[LAK] YMgPd (space group P-62m), r2SCAN structure: mean Fermi velocity = 3.91 ×10⁵ m/s